{"compound": "indium vanadium oxide InV5O12", "space_group": "C2/c", "method": "r2SCAN+U", "K_0 [GPa]": 96}
{"compound": "scandium beryllium carbide Sc2Be3C3", "space_group": "P63/mmc", "method": "r2SCAN", "K_0 [GPa]": 177}
{"compound": "Nb6GaC4", "space_group": "Cmcm", "method": "r2SCAN", "K_0 [GPa]": 239}
{"compound": "Zr-Ti-V-Mn compound ZrTiVMn3", "space_group": "P4mm", "method": "r2SCAN", "K_0 [GPa]": 75}
{"compound": "NaBaBO3", "space_group": "C2/m", "method": "r2SCAN", "K_0 [GPa]": 73}
{"compound": "strontium germanide Sr3Ge10", "space_group": "R-3m", "method": "r2SCAN+rVV10", "K_0 [GPa]": 58}
{"compound": "titanium tungsten carbide Ti24W32C39", "space_group": "R-3m", "method": "r2SCAN", "K_0 [GPa]": 302}
{"compound": "V2O(PO4)", "space_group": "I41/amd", "method": "r2SCAN+U", "K_0 [GPa]": 174}
{"compound": "Ni2Co3V3B9N9Cl16", "space_group": "P3m1", "method": "r2SCAN+rVV10", "K_0 [GPa]": 54}
{"compound": "Mn4C3N", "space_group": "P-6m2", "method": "r2SCAN", "K_0 [GPa]": 385}
{"compound": "Li5Mg3GeN5", "space_group": "P1", "method": "r2SCAN", "K_0 [GPa]": 93}
{"compound": "V-Pd-Cu compound V2Pd5Cu", "space_group": "P4/mmm", "method": "r2SCAN", "K_0 [GPa]": 177}
{"compound": "potassium vanadium molybdenum oxide KVMoO6", "space_group": "Cm", "method": "r2SCAN+rVV10", "K_0 [GPa]": 55}
{"compound": "VMn", "space_group": "Pm-3m", "method": "r2SCAN", "K_0 [GPa]": 90}
{"compound": "KMgAlIrO6", "space_group": "P312", "method": "r2SCAN+rVV10", "K_0 [GPa]": 64}
{"compound": "Ni-Ga-Sn compound Ni3Ga3Sn4", "space_group": "Im-3m", "method": "r2SCAN", "K_0 [GPa]": 92}